Calculated properties

AFQMC predicts that B4 ZnO has a cohesive energy E_c of 3.815 eV/atom. In experiments on it, the cohesive energy is 728.18 kJ/mol (atomisation enthalpy at 298 K).
AFQMC predicts that orthorhombic Ga2Se3 has a cohesive energy E_c of 3.450 eV/atom. In experiments on Ga2Se3 (phase not stated), the cohesive energy is 3.37 eV per atom (heats of formation).